Computed values

F-43m SiGe host with bismuth incorporated at 3.12% of the silicon lattice positions (7.3×10²⁰ cm⁻³), chemically ordered alloy, periodic neutral impurities, r2SCAN lattice of the undoped host, spin-orbit coupling neglected by r2SCAN (remark: the same calculation in HSE06 missed its lab check; the Fermi level is uncertain) -> Fermi level position above the VBM 0.933 eV
gas-phase dissociation MoMeF2⁻ → MoF2 + CH3⁻ by ωB97M-V//ωB97X-D3(BJ) (remark: not checked against measurements) -> 0 K dissociation energy 3.62 eV
SiO2/Si0.75Ge0.25(110) interface with the Si0.75Ge0.25 strained to Si, Si dangling bond (backed by three Si, a centre of the Pb family) near the interface, 0.7 Å into the Si0.75Ge0.25 from interface 2, total charge 0, reaction: Si• + H2 → Si-H + H by HSE06 (remark: one path at one site in one model; the released atom ends up bonded, not free; this method missed its lab check) -> forward energy barrier 0.98 eV, backward barrier 0.58 eV, reaction energy 0.41 eV
gas-phase reaction AsH3 + H2O → AsH2(OH) + H2 by ωB97M(2)//PBE0-D3(BJ) (remark: not checked against measurements; the barrier from the reactants' complex may be much higher) -> enthalpy of activation at 298 K (one step, relative to separated reactants) 252.2 kJ/mol
silanol-terminated SiO2 (α-cristobalite, (101) face) with 4.9 single ≡Si–OH sites per nm², surface O atom (bonded to Si, and to Mg of the adsorbate; 0.4 Å below the adsorbate-free surface's top heavy atom) beside the adsorbed product of the step Mg-O-H* + HfCl4 → Mg-O-HfCl3* + HCl (earlier: MgCp2 binds at O-H and loses Cp as CpH, then H2O replaces the grafted group's Cp with OH, releasing CpH), 0.61 nm⁻² coverage by r2SCAN+rVV10 (remark: the product may have lower forms) -> d_O-Si 1.57 Å, r(O_surf–Mg_ads) 1.87 Å
gas-phase AsH2 fragmenting into AsH and atomic hydrogen by B2GP-PLYP-D3(BJ)//ωB97X-D3(BJ) (remark: not checked against measurements) -> energy required to break the bond at T = 0 K 2.85 eV
clean m-ZrO2(-111), ligand transfer O* + Hacnac → O-H* + acnac* (acnac = 4-iminopent-2-en-2-olate), which hands acnac to a top Zr atom (originally bonded to 6 O), 1.33 nm² surface cell by r2SCAN+rVV10 -> transition-state Bader charge of the reacting Zr atom 2.71 e, transition-state Bader charge of the reacting H atom 0.59 e, transition-state Bader charge of the reacting N atom -1.31 e
gas-phase dissociative electron attachment e⁻ + SnCl2(NEt2) → SnCl2 + NEt2⁻ by r2SCAN-D4//ωB97X-D3(BJ) (remark: not checked against measurements) -> thermochemical reaction threshold ΔE(0 K) 0.48 eV